DFT results

- ZnIn2GeO6 (R-3): r²SCAN (remark: doubtful: two programs disagree under PBEsol) hole eff. mass (directional harmonic avg.) 2.900 m₀
- MgCd2Zn2Te5 (I-4m2): mBJ hole eff. mass (directional harmonic avg.) 0.388 m₀
- Cd4SrO5 (I4/m): r²SCAN hole eff. mass (directional harmonic avg.) 1.276 m₀
- Fr2AgBiBr6 (Fm-3m): r²SCAN hole eff. mass (directional harmonic avg.) 0.401 m₀, max. Γ phonon freq. (computed cell) 171.2 cm⁻¹
- LiIn2AsS2 (I-4m2): vdW-DF-cx hole eff. mass (directional harmonic avg.) 0.257 m₀
- GeBiF5 (C2/c): TASK hole eff. mass (directional harmonic avg.) 0.814 m₀
- Sr3S2Se (P-3m1): AM05 hole eff. mass (directional harmonic avg.) 0.516 m₀
- Na2Al2SSe3 (C2): r²SCAN (remark: doubtful) hole eff. mass (directional harmonic avg.) 1.541 m₀
- Ag4Cd2Si2SeS7 (Pm): r²SCAN hole eff. mass (directional harmonic avg.) 0.790 m₀, max. Γ phonon freq. (computed cell) 510.8 cm⁻¹, excess enthalpy over a mechanical mixture of Pmn21 Ag2CdSiS4 and Pmn21 Ag2CdSiSe4 3.142 meV atom⁻¹
- Ga2S5 (I4/m): rSCAN (remark: doubtful) hole eff. mass (directional harmonic avg.) 0.849 m₀
- Lu3O4Br (P4/mmm): optB86b-vdW hole eff. mass (directional harmonic avg.) 1.169 m₀
- Li2HgSiSe4 (I-42m): r2SCAN+D3(BJ)-ATM hole eff. mass (directional harmonic avg.) 1.335 m₀
- Al3BP3Sb (Amm2): GGA-PBEsol hole eff. mass (directional harmonic avg.) 0.294 m₀, polycrystalline shear modulus in the Voigt-Reuss-Hill approximation 50.25 GPa, VRH Young's modulus 126.4 GPa, Poisson's ratio (Voigt–Reuss–Hill average) 0.258, Vickers hardness HV from an empirical formula 7.588 GPa
- Te4O4SeS3 (Cm): LDA hole eff. mass (directional harmonic avg.) 0.751 m₀
- Li2Na2HfTe4 (C222): HSE06 (remark: doubtful) hole eff. mass (directional harmonic avg.) 2.693 m₀
- barium aluminum tantalate (Fm-3m): LDA (remark: doubtful) hole eff. mass (directional harmonic avg.) 1.181 m₀